With RPBE//rev-vdW-DF2, we obtain for the reaction 5 MoH2Cp2(g) + 3 SiCl4(g) + 11 H2(g) → Mo5Si3(s) + 5 CpH(g) + 15/2 C2H4(g) + 5 C2H2(g) + 12 HCl(g) (remark: this method missed its lab check, putting depositions too far uphill) a reaction energy (electronic) of 12.95 eV, a thermodynamic driving force as ΔG of reaction at 200 °C, each gas at 1 bar of 3.85 eV, a thermodynamic driving force as ΔG of reaction at 300 °C, each gas at 1 bar of 1.80 eV and a thermodynamic driving force as ΔG of reaction at 400 °C, each gas at 1 bar of -0.19 eV.

Calculations on the reaction Al-O + H2 → Al-H + H-O of one molecule with one Al-O bond in amorphous LaAlO3 (at one 1.81 Å bond picked as typical, with the attacked Al bonded to 5 O, and the leaving O to 2 Al and 1 La at angles of 114° and 125° to the bond) with rev-vdW-DF2 on r2SCAN+rVV10 geometries (remark: the same calculation in r2SCAN+rVV10 missed its lab check on reaction energies; a learned potential made the glass; other bonds change too; the search is unsure in glasses with a metal; the attacked bond doesn't fully break) yield an E(product) − E(empty glass) − E(free molecule) of 1.68 eV.

With LDA, we obtain for Pca2₁ HfO2 with Ca on 6.25% and Nb on 12.5% of the cation sites (σ = 0, Hf26Nb4Ca2O64 SQS (one configuration), homogeneous P reversal through Pbcm, O anions traversing the metal planes) (remark: not checked against measurements) a polarization switching barrier of 143.7 meV per formula unit, a ΔE between final and initial polarization states, E_final − E_initial, with dopants kept on their original sites of 2.7 meV per formula unit and a spontaneous polarisation along c, taken as half the switched charge of 68.8 μC/cm2.

Calculations on an In atom (bonded to 5 O; to 6 O without the defect; 3.80 Å from the defect) at interstitial H (charge -1; as a hydroxyl; nearest metals Zn at 2.5 Å, In at 2.6 Å, In at 2.6 Å, Zn at 2.7 Å and In at 2.9 Å) in amorphous In-Zn-O with In:Zn = 2:1 with LAK on r2SCAN geometries (remark: such values missed their lab check, which had only other elements; a learned potential made the glass; it may ionize in a larger cell; metals trap two of the electrons, and in HSE06 such forms are almost never as stable as charge +1; includes a lasting rearrangement of the glass) yield a ¹¹⁵In NMR quadrupolar coupling parameter C_Q of 180 MHz.

With ωB97X-D3(BJ), we obtain for the transition structure for formation of InHF2 and SiF(CH3)3 via gas-phase ligand exchange of InF3 with SiH(CH3)3 (reaction path with 2S+1 = 1) a magnitude of ν_imag of 179 1/cm, a length of the extra indium-silicon bond connecting the two reaction partners of 3.01 Å, a Mayer bond order (MBO) of the additional In–Si bond linking the reactants of 0.16 and a Hirshfeld charge of the first reactant fragment of -0.16 e.

Calculations on a recoiling N atom in Si2N2O (disilicon dinitride oxide) (sinoite structure, c < b < a, PKA bonded to 3 Si, 200-atom supercell, 0 K, recoil along [-0.36 -1 0.1], 69° from the direction to a bonded neighbor, impact parameter 0.2 Å with the O atom 4.1 Å ahead, single trajectory, PKA energy 17.2 eV) with r2SCAN molecular dynamics yield a kinetic energy of the primary knock-on atom at 25.71 fs of 2.10 eV, a kinetic energy of the primary knock-on atom at 40.55 fs of 0.45 eV, a kinetic energy of the primary knock-on atom at 60.74 fs of 0.10 eV, a kinetic energy of the primary knock-on atom at 88.81 fs of 0.25 eV, a kinetic energy of the primary knock-on atom at 130.91 fs of 0.46 eV and a kinetic energy of the primary knock-on atom at 195.95 fs of 0.37 eV.

Calculations on gaseous RhH(C2H4)(acac)(PH2) (acac: acetylacetonate) with ωB97X-D3(BJ) yield a permanent dipole moment of 1.77 D.

With binary-encounter-Bethe (BEB) theory on Hartree-Fock orbitals with an ωB97M-V threshold, we obtain for gaseous HfCl (name: hafnium monochloride) (remark: not checked against measurements; its ionization threshold is unsure) an electron-impact ionisation rate coefficient for Maxwellian electrons at kT = 2 eV of 1.5e-15 m³/s, an electron-impact ionisation rate coefficient for Maxwellian electrons at kT = 3 eV of 7.2e-15 m³/s and an electron-impact ionisation rate coefficient for Maxwellian electrons at kT = 5 eV of 2.9e-14 m³/s.

Calculations on 6.25 cat.% Sr-doped tetragonal (P42/nmc) HfO2 with charge-compensating vacancies on 3.12% of the oxygen sites and the dopants filling consecutive cation planes perpendicular to the c axis of the polar phase (unstrained Hf30Sr2O62 supercell) with HSE06 on r2SCAN+rVV10 geometries (remark: not checked against measurements; the tetragonal cell is distorted, and is tetragonal only on average) yield a HOMO energy relative to the polar Pca2_1 phase, anion-aligned of 0.10 eV and a CBO with respect to the polar Pca21 phase, aligned at the anions of 0.41 eV.

Calculations on the band of the Hf-O stretch of OH bonded to Hf (one mode per cell) at the reacting site after the step Hf-O-H* + ZnEt2 → Hf-O-ZnEt* + C2H6 (earlier: HfCl4 binds at O-H and loses Cl as HCl, then H2O replaces the grafted group's Cl with OH, releasing HCl (three times)) on (101)-oriented alpha-cristobalite SiO2 with 4.9 Q3 Si-OH surface sites per nm² (in-plane cell area of 1.6 nm²) with GGA-PBEsol (remark: such values missed their lab check in r2SCAN+rVV10; another conformer than in r2SCAN+rVV10; the product may have lower forms; less sure, as it couples to atoms that were held) yield a ν̃_harm of 605 1/cm.

With LAK on r2SCAN geometries, we obtain for an O atom (bonded to 3 Ga; 3.66 Å from the defect) at an O vacancy (charge +2; the missing O was bonded to 2 Ga and 1 Zn; nearest metals Ga at 1.6 Å, Ga at 2.4 Å, Zn at 2.8 Å, Ga at 3.4 Å and Ga at 3.6 Å) in amorphous Ga-Zn-O with Ga:Zn = 5:1 (remark: such values missed their lab check; a learned potential made the glass) a nuclear quadrupole coupling constant C_Q of ¹⁷O of 4.45 MHz.

Calculations on an O atom (bonded to 1 In, 1 Ga and 2 Zn; to 1 In, 1 Ga and 1 Zn without the defect; 2.86 Å from the defect) at interstitial H (charge -1; as H on metal; nearest metals In at 1.8 Å, In at 2.1 Å, Zn at 2.2 Å, Zn at 2.4 Å and Zn at 3.2 Å) in a-InGaZnO (In:Ga:Zn = 1:1:4) with HSE06 on r2SCAN geometries (remark: such values missed their lab check; a learned potential made the glass; usually not the lowest form at this charge; the sign means little, as η is near 1) yield a nuclear quadrupole coupling constant C_Q of ¹⁷O of -3.53 MHz.

With r2SCAN+rVV10, we obtain for a freestanding Hf0.5Zr0.5O2 membrane with (001) faces and 6 cation layers, derived from the tetragonal P42/nmc polymorph (1 HF adsorbed on each side of the slab per 26 Å² cell, Hf and Zr on alternating planes, indexed to a 3.6 × 3.6 × 5.2 Å bulk cell) (remark: not checked against measurements; the film left that phase as it relaxed, and what it became depends on the search; sensitive to the arrangement of H) an absolute value of the vacuum-level discontinuity across the film of 0.14 eV.

With DD-r2SCAN, we obtain for Ca on Al's site next to a vacancy of Al in wurtzite AlN in P63mc (net spin 2 μB at charge -2 and 1 μB at charge -3, in a metastable form at charge -2) (remark: the pair isn't bound at some charges; such values missed their lab check) an emission bandwidth at 0 K for electron capture by a center of charge -2 of 0.57 eV.

Calculations on the fourth transition state in the aqueous cleavage of the Ti-N bond of Ti(OH)3-NHTi(OH)3 (a cluster model of the oxidised surface of a nitride of Ti) by HO2⁻ (keeping its O-O bond) (3 further explicit waters, etchant at 1 mol/L, a path on which the metal first binds the new group; at this point: Ti-N breaks) with ωB97M-V/SMD//B3LYP-D4 yield a Wiberg index of the scissile Ti–N bond to the leaving group of 0.09, an IAO charge on the central Ti atom of 1.45 e and an intrinsic atomic orbital (IAO) charge of the departing nitrogen of -0.92 e.

With r2SCAN-D4//ωB97X-D3(BJ), we obtain for the entrance-channel complex of the gas-phase MoO(CH3)2Cl2 + Al(CH3)3 → MoO(CH3)3Cl + Al(CH3)2Cl exchange reaction (multiplicity = 1) (remark: not checked against measurements) a H_rel (298 K, separated reactants as zero) of -31.1 kJ/mol.